K2InGaSn4 (P21, #4) was studied in HSE, where its theoretical band gap equals 0.65 eV.

BOF (boron fluoride oxide) (Pca21, #29) was studied in r²SCAN, where its formation energy equals -2.76 eV/atom. As measured, B3O3F3 (phase not stated) has a formation enthalpy of -2454 kJ/mol (298.15 K, solution calorimetry).